Computed values

V4Mn7NiGa4 (P-43m) / BEEF-vdW (remark: doubtful: it includes the strain energy of another functional's geometry) / energy of mixing from VMn2Ga and VNi2Ga in the Fm-3m structure -12.16 meV/atom